A C atom (in C8H13Pt; bonded to 3 C and Pt) of reacted Pt(MeCp)Me3 (split into C8H13Pt (on Si) and CH3 (on Si)) on clean NiSi(010) surface (indexed in Pnma with b as the shortest axis) (coverage 0.89 per nm²) was studied in r²SCAN on r²SCAN+rVV10 geometries (remark: the thin slab distorts; the surface is metastable, as it has a lower form; other products may be lower), where its Bader atomic charge q(C) in the electronic ground state equals -0.20 e.
Within r²SCAN on r²SCAN+rVV10 geometries, a C atom (bonded to H, 2 C and Co; one of 5 alike) of intact adsorbed CoCp(CO)2 on O(2×2)/Ru(0001) surface with hcp-site O at 1/4 ML coverage (coverage 0.99 per nm²) is found to have a Bader atomic charge q(C) in the electronic ground state of -0.11 e, an atoms-in-molecules (AIM) charge on C with the core vacancy present and its charge counted of -1.24 e, a Bader electrons gained by the adsorbate upon core-hole creation (overestimates the charge transfer) of 0.81 and an initial-state ΔBE(C 1s) range across like atoms (max − min) of 0.08 eV.
Within r²SCAN on r²SCAN+rVV10 geometries, a C atom (bonded to 2 H, O and C; one of 4 alike) of gaseous tetraethoxysilane (Si(OEt)4) (isolated molecule) is found to have a Bader atomic charge q(C) in the electronic ground state of 0.56 e and an atoms-in-molecules (AIM) charge on C with the core vacancy present and its charge counted of -0.56 e.
A C atom (in a molecule with no bond to the surface; bonded to H and 2 O) of intact adsorbed HCOOH on Si(100)-(2×1), with one OH and one H on each dimer, and every OH on the same side of the row (coverage 0.85 per nm²) was studied in r²SCAN on r²SCAN+rVV10 geometries (remark: at best metastable, as a reacted form is lower; less sure, as electrons probably drifted into a level that the hole pulls down; a charge-transfer final state, so the main line may lie higher), where its atoms-in-molecules (AIM) charge on C with the core vacancy present and its charge counted equals 0.42 e and its Bader electrons gained by the adsorbate upon core-hole creation (overestimates the charge transfer) equals 0.57.
Within DFT (r2SCAN), a Hf-for-Si substitution (HfSi) in 4H-SiC (4H polytype, charge 0, on the Si site with 4 C at 1.88 to 1.89 Å) is found to have a mean Bader charge on 4 C atoms at 2.1 Å from the defect centre of -2.58 e, a Bader partial charge q on one carbon atom lying 3.0 Å from the defect center of -2.72 e, a mean Bader charge on 9 Si atoms at 3.1 Å from the defect centre of 2.74 e, a Bader partial charge q on one silicon atom lying 3.2 Å from the defect center of 2.73 e, a mean Bader charge on 2 C atoms at 3.6 Å from the defect centre of -2.73 e and a Bader partial charge q on one silicon atom lying 4.9 Å from the defect center of 2.72 e.
Within r²SCAN on r²SCAN+rVV10 geometries, a C atom (in C2H4O; bonded to 3 H and C) of reacted MeCHO (turned into C2H5O2 (with OH from the slab, on Si)) on α-cristobalite SiO2(101) with 4.9 single silanols per nm² (coverage 0.61 per nm²) (remark: other products may be lower) is found to have a Bader atomic charge q(C) in the electronic ground state of 0.01 e, an atoms-in-molecules (AIM) charge on C with the core vacancy present and its charge counted of -1.10 e and a Bader electrons gained by the adsorbate upon core-hole creation (overestimates the charge transfer) of 0.15.
A C atom (in C2H5; bonded to 2 H and C, and to 3 Mo of the surface) of reacted GaEt3 (split into C4H10Ga (on Mo) and C2H5 (on Mo)) on bare Mo(110) (coverage 0.89 per nm²) was studied in r²SCAN on r²SCAN+rVV10 geometries (remark: other products may be lower), where its Bader atomic charge q(C) in the electronic ground state equals -0.48 e, its atoms-in-molecules (AIM) charge on C with the core vacancy present and its charge counted equals -1.23 e and its Bader electrons gained by the adsorbate upon core-hole creation (overestimates the charge transfer) equals 0.67.
Within r²SCAN on r²SCAN+rVV10 geometries, a C atom (bonded to H, 2 C and Pt) of intact adsorbed Pt(MeCp)Me3 on pristine TiN (100) facet (coverage 0.86 per nm²) (remark: partly dissociated, with a bond stretched by over 18%) is found to have a Bader atomic charge q(C) in the electronic ground state of -0.12 e, an atoms-in-molecules (AIM) charge on C with the core vacancy present and its charge counted of -1.09 e and a Bader electrons gained by the adsorbate upon core-hole creation (overestimates the charge transfer) of 0.54.